At the HSEsol level, a SnGe2(001) slab (Imma, orthorhombic) (12.0 Å film, hydrogen-capped) shows a calculated band gap of 0.67 eV.